First-principles data

With rev-vdW-DF2, we obtain for atomic I adsorbed on Ru(0001) precovered with 1.9 chd per nm² (1.59 nm² cell, chd: 1,3-cyclohexadiene) (remark: this method missed its lab check on clean surfaces) a ΔE_ads (negative for stable adsorption) of -3.58 eV.